Calculated properties

a single Ru atom adsorbed on the Ta(110) surface at a biaxial tensile strain of 3% was studied in r²SCAN+rVV10, where its distance to the nearest Ta atom (at the easiest hop's saddle) equals 2.36 Å, its height above the clean surface's outermost atom (at the easiest hop's saddle) equals 1.76 Å, its Bader charge (at the easiest hop's saddle) equals -0.93 e and its magnitude of its Hirshfeld spin moment (at the easiest hop's saddle) equals 0.00 μB.